Simulation summary

[LAK on r2SCAN geometries] a-InGaZnO (In:Ga:Zn = 3:2:1), O atom (of a hydroxyl; neighbours Ga at 1.86 Å (which has 4 O), In at 2.21 Å (6 O); H at 1.027 Å; 1.03 Å from the defect) at interstitial H (charge -1; as a hydroxyl; nearest metals Ga at 2.3 Å, Zn at 2.6 Å, In at 2.7 Å, Ga at 2.7 Å and Ga at 3.0 Å) (remark: such values missed their lab check; a learned potential made the glass; it may ionize in a larger cell; metals trap two of the electrons, and in HSE06 such forms are almost never as stable as charge +1): ¹⁷O quadrupolar coupling constant C_Q = 4.17 MHz, quadrupole asymmetry parameter η = 0.71